First-principles data

## Cl2 H6 N2 Pb1 (space group C2/m, no. 12)
r2SCAN+rVV10 results
E_form: -0.68 eV atom⁻¹
measured: Cl2 H6 N2 Pb1 (phase not stated): formation enthalpy = -544.8 kJ/mol

## La5Al2Te2 (space group Cmce)
r2SCAN+rVV10 results
E_form: -1.01 eV atom⁻¹

## C₂H₁₂Cl₂N₈O₁₀Sr (space group P-1, no. 2)
r2SCAN+rVV10 results
E_form: -0.45 eV atom⁻¹

## Sr8Ag2Zn (space group Cm)
r²SCAN results
E_form: -0.07 eV atom⁻¹